{"compound": "Ta2NiAs", "space_group": "P21/m", "method": "r2SCAN", "shear modulus [GPa]": 101, "Young's modulus E [GPa]": 264, "Poisson's ratio": 0.30, "theoretical density [g/cm³]": 13.6, "inverse volume compressibility [GPa]": 224, "universal elastic anisotropy (AU)": 0.44}
{"compound": "Ba3Pb(SO4)4", "space_group": "Pm", "method": "HSE06", "theoretical electronic band gap [eV]": 6.58}
{"compound": "RbDyCdBr6", "space_group": "P-31c", "method": "r2SCAN+rVV10", "hole eff. mass (ab plane) [mₑ]": 4.9, "effective hole mass along the crystallographic c axis [mₑ]": 25}
{"compound": "Ba2CrSe4", "space_group": "Pnma", "method": "r2SCAN+rVV10 shifted to the HSE06 gap", "refractive index at 589 nm for light polarized along a": 2.52, "refractive index at 589 nm for light polarized along b": 2.36, "nc(589 nm)": 2.57}
{"compound": "CrBaKS4", "space_group": "P2_1/m", "method": "r2SCAN+rVV10", "DOS(EF) [per eV per atom]": 0.36}
{"compound": "BiYSr", "space_group": "I4/mmm", "method": "r2SCAN+rVV10", "formation enthalpy [eV per atom]": -0.88}
{"compound": "YSbO4", "space_group": "P21/c", "method": "r2SCAN", "band-gap shift per unit pressure [meV/GPa]": 38.3, "theoretical volumetric deformation potential of the energy gap [eV]": -5.93, "theoretical volume deformation potential of the minimum direct band gap [eV]": -5.18, "inverse volume compressibility [GPa]": 155}
{"compound": "Ga2Cu2MgSc", "space_group": "P-3m1", "method": "r2SCAN", "ε2^inter(0.5 eV)": 52, "ε2^inter(0.75 eV)": 27, "ε2^inter(1 eV)": 17, "ε2^inter(1.25 eV)": 15, "ε2^inter(1.5 eV)": 15, "ε2^inter(2 eV)": 14}